Sc8NiGa2 (space group C2/m) | r²SCAN | maximum integrated spin magnetization within an atomic sphere: 0.48 μ_B